Computed values

| Compound | Space group | Case | experiment | Method | Remark | Formation energy [eV/atom] |
|---|---|---|---|---|---|---|
| hexagonal Co2Al5 | P6_3/mmc | - | formation enthalpy -70 kcal/mol (298 K) | LDA | doubtful: it includes the strain energy of another functional's geometry | -0.51 |
| tetragonal CsK3Li2La2Cl12 | P-4m2 | - | - | optB88-vdW | doubtful: it includes the strain energy of another functional's geometry | -2.56 |
| orthorhombic Ti2PtNiSi2 | Pmn2_1 | - | - | PBEsol | - | -0.99 |
| Ni2Ga2S4Br3Cl | - | sheet | - | PET-OMat-S (machine-learned potential) | - | -0.54 |
| orthorhombic Ti2SnO6 | C222 | - | - | PBE | doubtful: it includes the strain energy of another functional's geometry | -2.42 |
| monoclinic PdNb2S3Se3 | Cm | sheet, thickness 1 layer | - | MACE-MPA-0 (machine-learned potential) | doubtful: it includes the strain energy of another functional's geometry | -0.76 |
| tetragonal tungsten disilicide | I4/mmm | - | formation enthalpy -94.1 kJ/mol, or -0.325 eV/atom (298 K) | optB88-vdW | doubtful: it includes the strain energy of another functional's geometry | -0.15 |
| orthorhombic Mn2Fe3Ni7 | Fmmm | - | - | SevenNet-0 (machine-learned potential) | - | 0.00 |
| tetragonal niobium arsenide | I4_1md | - | - | rSCAN | doubtful: it includes the strain energy of another functional's geometry | -0.81 |
| ZnCdNi4O8 | F-43m | - | - | PBE | doubtful: it includes the strain energy of another functional's geometry | -0.89 |
| tetragonal Fe2CoNi | I-4m2 | - | - | PBE | - | -0.02 |
| InAuSb2 | R3m | - | - | PET-MAD-S 1.6 (machine-learned potential) | - | 0.03 |
| monoclinic CoIr2Ni5Si8 | Pm | - | - | LAK | doubtful: it includes the strain energy of another functional's geometry | -0.40 |
| monoclinic Ga2B2N2SbAs | Pm | - | - | MACE-MPA-0 (machine-learned potential) | - | -0.04 |
| beta-gallium oxide | - | - | formation enthalpy -1080 kJ/mol (298 K) | PBE+D3 | doubtful: it includes the strain energy of another functional's geometry | -1.89 |
| monoclinic cesium strontium chloride | Cm | - | - | PET-MAD-S 1.6 (machine-learned potential) | doubtful | -2.64 |